DFT results

1. NiAs-type MgSe [P63/mmc]: an optimally tuned hybrid (PBE-based) tuned fraction of short-range exact exchange 37.5 %, spread of the WF selected for tuning 2.25 Å²